DFT results

The (110) surface plane of tetragonal Ti2Pd2GaBi in I-42d (d_slab = 6.5 Å) was studied in PBEsol+DMFT, where its largest long-lived d-shell local moment in the paramagnetic state equals 0.834 Bohr magnetons, its largest instantaneous d-shell moment m_inst equals 1.800 Bohr magnetons and its QP mass enhancement equals 1.448. Within GGA-PBEsol, the (010) surface plane of monoclinic ScPd6Ga2 in C2/m (d_slab = 4.5 Å) is found to have a D(E) averaged from about 0.2 eV below to about 0.2 eV above EF of 0.343 states/eV per atom.